{"compound": "reaction cyclo[CH(Si)CHCHCHCH]* → (Cp)* + Si* on Si-terminated NiSi2(111)", "method": "harmonic transition-state theory on optB88-vdW//rev-vdW-DF2", "remark": "the same calculation in rev-vdW-DF2 missed its lab check on barriers", "log10 of the forward rate constant in s⁻¹ (200 °C)": 5.7, "log10 of the forward rate constant in s⁻¹ (300 °C)": 7.3, "log10 of the forward rate constant in s⁻¹ (400 °C)": 8.3, "log10 of the backward rate constant in s⁻¹ (300 °C, per site at unit coverages)": 3.5}
{"compound": "decomposition of adsorbed CH2OH to adsorbed CH2 and adsorbed OH on Al-terminated θ-CuAl2(001)", "method": "harmonic transition-state theory on RPBE//rev-vdW-DF2", "log10 of the forward rate constant in s⁻¹ (200 °C)": 8.7, "log10 of the forward rate constant in s⁻¹ (300 °C)": 9.5, "log10 of the forward rate constant in s⁻¹ (400 °C)": 10.2, "log10 of the backward rate constant in s⁻¹ (300 °C, per site at unit coverages)": -7.8}
{"compound": "reaction Ir(acac)(CO)2* → Ir(CO)2* + acac* on Ir(111) precovered with 7.4 Si per nm²", "system": "1.61 nm² cell, acac: acetylacetonate", "method": "harmonic transition-state theory on rev-vdW-DF2", "remark": "this method missed its lab check on clean surfaces' barriers; may be too fast, as any rise to the separated fragments isn't counted", "log10 of the forward rate constant in s⁻¹ (200 °C)": 8.9, "log10 of the forward rate constant in s⁻¹ (300 °C)": 10.0, "log10 of the forward rate constant in s⁻¹ (400 °C)": 10.7, "log10 of the reaction probability per collision from the gas (300 °C)": 0.0}
{"compound": "elementary step SiBr3* + * → SiBr2* + Br* on W(110)", "method": "harmonic transition-state theory on RPBE//rev-vdW-DF2", "remark": "a reactant or product has no intact minimum; further bonds break past the saddle", "log10 of the forward rate constant in s⁻¹ (200 °C)": 11.9, "log10 of the forward rate constant in s⁻¹ (300 °C)": 12.0, "log10 of the forward rate constant in s⁻¹ (400 °C)": 12.0}
{"compound": "SiH4* dissociation to SiH3* + H* on O/Ru(0001) with 7.9 O atoms/nm²", "system": "supercell area of 1.02 nm²", "method": "harmonic transition-state theory on RPBE//rev-vdW-DF2", "remark": "it may split as it lands", "log10 of the forward rate constant in s⁻¹ (200 °C)": 13.0, "log10 of the forward rate constant in s⁻¹ (300 °C)": 13.0, "log10 of the forward rate constant in s⁻¹ (400 °C)": 13.0}
{"compound": "decomposition of CH3CH* into CH2CH* and H* over Ni/Si-terminated NiSi(010) (lattice constants ordered b < a < c)", "method": "harmonic transition-state theory on RPBE//rev-vdW-DF2", "remark": "the barrier may be too low, as DFT didn't follow the whole path", "log10 of the forward rate constant in s⁻¹ (200 °C)": 0.1, "log10 of the forward rate constant in s⁻¹ (300 °C)": 2.2, "log10 of the forward rate constant in s⁻¹ (400 °C)": 3.7, "log10 of the backward rate constant in s⁻¹ (300 °C, per site at unit coverages)": 4.5}
{"compound": "the reaction N2H4* → NH2NH* + H* on Rh(111) precovered with 4.0 NH per nm²", "system": "1.01 nm² cell", "method": "harmonic transition-state theory on rev-vdW-DF2", "remark": "this method missed its lab check on clean surfaces' barriers", "log10 of the forward rate constant in s⁻¹ (200 °C)": 5.5, "log10 of the forward rate constant in s⁻¹ (300 °C)": 6.7, "log10 of the forward rate constant in s⁻¹ (400 °C)": 7.5, "log10 of the backward rate constant in s⁻¹ (300 °C, per site at unit coverages)": 4.7}
{"compound": "the reaction Al(N(CH3)2)2F* → Al(N(CH3)2)2* + F* on Al-terminated Al3Ta(110)", "method": "harmonic transition-state theory on rev-vdW-DF2", "remark": "this method missed its lab check on barriers", "log10 of the forward rate constant in s⁻¹ (200 °C)": 5.1, "log10 of the forward rate constant in s⁻¹ (300 °C)": 6.5, "log10 of the forward rate constant in s⁻¹ (400 °C)": 7.6, "log10 of the backward rate constant in s⁻¹ (300 °C, per site at unit coverages)": 12.3, "log10 of the reaction probability per collision from the gas (300 °C)": 0.0}
{"compound": "splitting of adsorbed SiH2Cl2 into adsorbed SiH2Cl and one chlorine adatom on the silicon-terminated (210) face of TiSi (axis lengths b < c < a)", "method": "harmonic transition-state theory on optB88-vdW//rev-vdW-DF2", "remark": "the same calculation in rev-vdW-DF2 missed its lab check on barriers; it probably has a faster way to split", "log10 of the forward rate constant in s⁻¹ (200 °C)": 11.1, "log10 of the forward rate constant in s⁻¹ (300 °C)": 11.4, "log10 of the forward rate constant in s⁻¹ (400 °C)": 11.5, "log10 of the backward rate constant in s⁻¹ (300 °C, per site at unit coverages)": 7.4, "log10 of the reaction probability per collision from the gas (300 °C)": 0.0}
{"compound": "surface step H2O* + I* ⟶ HI* + OH* on TaSi2(10-12) terminated by Si", "method": "harmonic transition-state theory on RPBE//rev-vdW-DF2", "remark": "the surface itself rearranges", "log10 of the forward rate constant in s⁻¹ (200 °C, per site at unit coverages)": 4.6, "log10 of the forward rate constant in s⁻¹ (300 °C, per site at unit coverages)": 5.9, "log10 of the forward rate constant in s⁻¹ (400 °C, per site at unit coverages)": 6.8}
{"compound": "C2H6* dissociation to 2 CH3* on Mo(110)", "method": "harmonic transition-state theory on rev-vdW-DF2", "remark": "this method missed its lab check on barriers; only an estimate, as no saddle converged", "log10 of the forward rate constant in s⁻¹ (200 °C)": -1.0, "log10 of the forward rate constant in s⁻¹ (300 °C)": 0.8, "log10 of the forward rate constant in s⁻¹ (400 °C)": 2.2, "log10 of the backward rate constant in s⁻¹ (300 °C, per site at unit coverages)": -6.4, "log10 of the reaction probability per collision from the gas (300 °C)": -11.1}
{"compound": "MoO2Cl* → MoO2* + Cl* on the Si-terminated Mo5Si3(110) surface", "method": "harmonic transition-state theory on optB88-vdW//rev-vdW-DF2", "remark": "the same calculation in rev-vdW-DF2 missed its lab check on barriers; the saddle is mainly another motion than the bond's breaking", "log10 of the forward rate constant in s⁻¹ (200 °C)": 6.1, "log10 of the forward rate constant in s⁻¹ (300 °C)": 7.4, "log10 of the forward rate constant in s⁻¹ (400 °C)": 8.3, "log10 of the backward rate constant in s⁻¹ (300 °C, per site at unit coverages)": 6.0}
{"compound": "reaction IrCl(CO)3* + Si* → Ir(CO)3* + SiCl* on Si-terminated IrSi(011) (axes b < a < c)", "method": "harmonic transition-state theory on r2SCAN+rVV10//rev-vdW-DF2", "remark": "the same calculation in rev-vdW-DF2 missed its lab check on barriers", "log10 of the forward rate constant in s⁻¹ (200 °C, per site at unit coverages)": 3.2, "log10 of the forward rate constant in s⁻¹ (300 °C, per site at unit coverages)": 4.9, "log10 of the forward rate constant in s⁻¹ (400 °C, per site at unit coverages)": 6.0, "log10 of the backward rate constant in s⁻¹ (300 °C, per site at unit coverages)": -1.1}
{"compound": "the reaction Si2Cl6* → SiCl2SiCl3* + Cl* on Ni-terminated δ-Ni2Si(100) (axes b < a < c)", "method": "harmonic transition-state theory on optB88-vdW//rev-vdW-DF2", "remark": "the same calculation in rev-vdW-DF2 missed its lab check on barriers; the saddle is mainly another motion than the bond's breaking", "log10 of the forward rate constant in s⁻¹ (200 °C)": 9.1, "log10 of the forward rate constant in s⁻¹ (300 °C)": 9.6, "log10 of the forward rate constant in s⁻¹ (400 °C)": 10.0, "log10 of the reaction probability per collision from the gas (300 °C)": 0.0}
{"compound": "the reaction Ti(CH3)Cl3* → TiCl3* + CH3* on N/Ti-terminated TiN(100)", "method": "harmonic transition-state theory on RPBE//rev-vdW-DF2", "log10 of the forward rate constant in s⁻¹ (200 °C)": -1.8, "log10 of the forward rate constant in s⁻¹ (300 °C)": 0.9, "log10 of the forward rate constant in s⁻¹ (400 °C)": 2.8, "log10 of the backward rate constant in s⁻¹ (300 °C, per site at unit coverages)": 5.2, "log10 of the reaction probability per collision from the gas (300 °C)": -4.5}
{"compound": "the reaction CH3CH(CH3)OH* → CH3CH(CH2)OH* + H* on Cu(111)", "method": "harmonic transition-state theory on r2SCAN+rVV10//rev-vdW-DF2", "remark": "the same calculation in rev-vdW-DF2 missed its lab check on barriers", "log10 of the forward rate constant in s⁻¹ (200 °C)": -1.2, "log10 of the forward rate constant in s⁻¹ (300 °C)": 1.1, "log10 of the forward rate constant in s⁻¹ (400 °C)": 2.7, "log10 of the backward rate constant in s⁻¹ (300 °C, per site at unit coverages)": 6.6, "log10 of the reaction probability per collision from the gas (300 °C)": -9.1}